Simulation summary

baddeleyite-type HfO₂, Ca on the Hf site adjacent to Cu in an interstitial position, charge +2, spin 1/2, about C1 symmetry, nucleus: O with 3 Hf at 2.12 to 2.16 Å and 1 O at 2.30 Å, 2.3 Å from the atom with the most spin by PBEsol on HSE06 geometries -> isotropic ¹⁷O HFCC -36.3 MHz, A_dip(¹⁷O) (A∥ = A_iso + 2A_dip) -58.8 MHz, quadrupolar coupling constant χ of oxygen-17 -5.85 MHz, Voronoi spin population of the atom 0.380 electrons
amorphous mixed oxide of indium, gallium and zinc in the atomic proportions 4:1:1, Zn atom (neighbours O at 1.88, 1.90 and 2.05 Å; nearest metal In at 2.90 Å; 1.92 Å from the defect) at an O vacancy with one H 3.5 Å away (charge 0; as H on metal; the missing O was bonded to 2 In, 1 Ga and 1 Zn; the metals nearest to the vacant site are Zn at 1.9 Å, In at 1.9 Å, Zn at 2.7 Å, In at 2.7 Å and In at 3.5 Å) by r2SCAN (remark: not checked against measurements; a learned potential made the glass; it may ionize in a larger cell; the isotropic part lacks core polarization; this form is never the stable one in HSE06) -> isotropic HFCC of ⁶⁷Zn 209 MHz, zinc-67 principal hyperfine parameter A of smallest magnitude 198 MHz, ⁶⁷Zn hyperfine tensor eigenvalue of second-largest magnitude 202 MHz, ⁶⁷Zn hyperfine coupling Azz (largest-magnitude principal value) 227 MHz
TaSi₂ in P6₂22, migration of the Cl interstitial, in the (001) plane, along the fastest direction, HCl and H₂ at 1 bar each, hypothetical dilute solid solution with no compound phases by r2SCAN + harmonic transition-state theory (remark: not checked against measurements; one saddle of the network is mostly a move of host atoms, with an assumed prefactor) -> log₁₀ of the permeability Φ (atoms m⁻¹ s⁻¹) at 100 °C -97.1, log₁₀ of the permeability Φ (atoms m⁻¹ s⁻¹) at 400 °C -46.2, log₁₀ of the permeability Φ (atoms m⁻¹ s⁻¹) at 800 °C -22.6
P atom on the Si site of a Si dangling bond backed by three N, near the interface of Si₃N₄ on the polar faces of GaN, a-Si₃N₄/GaN(0001̄) N-face, interface 2, 5.1 Å into the a-Si₃N₄ by HSE06 (remark: one site in one model) -> M_tot (spin) for charge state -1 1 μ_B, length of the shortest bond formed by the P atom, with N, charge state -1 1.672 Å, Q(P) from IAO analysis, charge state -1 0.65 e, Hirshfeld spin on the main spin-bearing atom, P, q = -1 0.49 μ_B
reaction MoCp2* → Mo(Cp)* + (Cp)* on Si-terminated hexagonal MoSi2(10-11) by rev-vdW-DF2 (remark: this method missed its lab check; the surface itself rearranges) -> forward activation barrier from the adsorbed reactant 1.17 eV
H-terminated Si(110) (apart from the reaction site), band of the Si-H stretch of SiH bonded to three Si (one mode per cell) beside the reacting site before the step SiH3CH3(g) → SiH2CH3* + H* (at two bonded surface atoms (bare Si and bare Si)), slab model with a cell area of 1.3 nm² by r2SCAN+rVV10 (remark: not checked against measurements) -> IR band intensity per simulation cell (electric field along the surface normal) 7.8 km/mol
zero-bias junction of FE Hf₀.₅Zr₀.₅O₂(001) (Pca2_1) with O-terminated RuO₂(100) on both sides, 8 cation planes thick, ordered alloy, rutile RuO2 strained to fit the film, abrupt single-domain model, polarization counted from cubic fluorite, with 1/2 O removed and 1/2 N added for each outermost cation at its top interface, polarized toward the top interface by spin-polarized r2SCAN+rVV10 on geometries relaxed without spin (remark: the same calculation in HSE06 missed its lab check; an electrode reconstructed; the film became distorted at an interface) -> EC − EF at the interface that the polarisation points away from 3.79 eV, φBn at the interface where P points from the film into the electrode 1.90 eV, EF − EV at the interface that the polarisation points away from 0.82 eV, hole barrier Φh at the interface with positive bound polarization charge 2.71 eV
reaction Ni(CH2CHCH2)(Cp)* + H* → Ni(CH2CHCH2)* + CpH* on Ni/Si-terminated NiSi(010) (axes b < a < c) by rev-vdW-DF2 (remark: this method missed its lab check; the saddle is only one stage's, and another may be higher; DFT didn't follow the whole path) -> ETS − EIS, with the reactants adsorbed separately as the initial state 1.06 eV
Mo in Im3̄m, (100) cleavage with Pd replacing Mo atoms at the fracture plane, Pd coverage 2.52 atoms nm⁻² or 1 per 4 primitive 1×1 cells, no net cell charge, cleavage through a 1.58 Å interlayer gap by PBEsol on rescaled r2SCAN geometries (remark: not checked against measurements; may be of another magnetic state) -> change in work of separation per Pd solute atom vs. the undoped crystal, without surface relaxation -2.35 eV, critical stress σc for rigid cleavage, estimated at the r²SCAN peak-stress opening 37.3 GPa, relative change in maximum cleavage stress with respect to the pristine crystal, estimated at the separation where the r²SCAN traction peaks -11.5 %
α-cristobalite SiO2(101) with 4.9 single silanols per nm², C atom (in C8H17N2Ni; bonded to 2 N and C) of the adsorbed product of the step O-H* + Ni(iPr-amd)2 → O-Ni(iPr-amd)* + HiPr-amd (iPr-amd = N,N'-diisopropylacetamidinato), coverage 0.61 per nm² by r2SCAN ΔSCF on r2SCAN+rVV10 geometries (remark: not checked against measurements; the product may have lower forms) -> initial-state C 1s chemical shift referenced to C bonded to 4 H atoms in the free CH₄ molecule 3.73 eV
bixbyite In₂O₃ in Ia3̄, Cd on the In site, charge 0, spin 1/2, on the In site with 6 O at a mean 2.19 Å, about C2 symmetry, nucleus: O with 3 In at 2.15 to 2.20 Å and 1 Cd at 2.25 Å, 2.82 Å from the atom with the most spin, mean of 2 alike by PBEsol on HSE06 geometries -> isotropic ¹⁷O HFCC -10.5 MHz, A_dip(¹⁷O) (A∥ = A_iso + 2A_dip) -22.8 MHz, quadrupolar coupling constant χ of oxygen-17 -0.59 MHz, Voronoi spin population of the atom 0.150 electrons
regular Si atom (as a self-trapping site) near the interface of SiO2 on Si3N4, at a depth of 5.4 Å in amorphous Si₃N₄ from interface 1, 4-fold coordinated by N by TASK (remark: one site in one model; the carrier is trapped on other atoms nearby; the same calculation in HSE06 missed its lab check) -> (0/-1) charge transition level above the a-Si₃N₄ VBM 2.86 eV
gas-phase formation of RhCl₂I and SiH₂ClI from RhCl₃ and SiH₂I₂ via ligand exchange by ωB97M-V//ωB97X-D3(BJ) (remark: not checked against measurements; a ground state's spin is unsure) -> singlet TS enthalpy relative to isolated reactants (T = 298 K) -54.0 kJ/mol
transition state of the gas-phase protolysis Rh(C2H4)2(acac) + PH3 → Rh(C2H4)2(PH2) + Hacac, singlet path; Hacac: acetylacetone (enol), acac: acetylacetonate by ωB97X-D3(BJ) -> imaginary-mode wavenumber (magnitude) 1213 cm^-1, overall charge on the first reactant's atoms by Hirshfeld (stockholder) partitioning -0.04 e
gallium zinc oxide (amorphous, 1 Ga per 5 Zn), O atom (bonded to 1 Ga and 2 Zn at 1.80 to 1.90 Å), sample 3, generated by quenching, no defect introduced by r2SCAN (remark: such values missed their lab check; a learned potential made the glass) -> ¹⁷O C_Q 4.52 MHz, η (EFG) 0.21
hydroxylated β-Ga₂O₃(010) surface (5.8 terminal OH nm⁻², 5.8 bridging OH nm⁻²), reaction OH* + H2O2 → OOH* + H2O (surface group's replacement), 1.37 nm² simulation cell by transition-state theory on r2SCAN+rVV10 (remark: not checked against measurements; the products lie above the transition state) -> log10 of the rate coefficient in s⁻¹ for crossing the barrier out of the adsorbed state at 100 °C 8.3, log10 of the rate coefficient in s⁻¹ for crossing the barrier out of the adsorbed state at 200 °C 9.2, log10 of the rate coefficient in s⁻¹ for crossing the barrier out of the adsorbed state at 300 °C 9.8, log10 of the rate coefficient in s⁻¹ for crossing the barrier out of the adsorbed state at 400 °C 10.2